LDA gives defect chalcopyrite mercury selenogallate a hole effective mass mh* harmonically averaged over directions of 0.220 m_e.
r2SCAN predicts that Zr2GaSe4 [P2/m, no. 10] has an electronic density of states near the Fermi level (within about 0.2 eV) of 0.370 states/eV per atom.